First-principles data

Calculations on La2Rh2In (space group #15) (compare: mixture) with DFT (PBEsol) yield a band gap in PBEsol of 0.00 eV.
Calculations on Cu2Sn (space group P4/nmm) (compare: elements) with DFT (PBEsol) yield a band gap in PBEsol of 0.00 eV.
Calculations on chalcopyrite copper gallium ditelluride (space group #122) (compare: mixture) with DFT (PBEsol) yield a band gap in PBEsol of 0.34 eV. Measurements on CuGaTe2 (I-42d) find a band gap of 1.24 eV (chalcopyrite, direct).
Calculations on Ga2Hf5N3 (space group #166) (compare: mixture) with DFT (PBEsol) yield a band gap in PBEsol of 0.00 eV.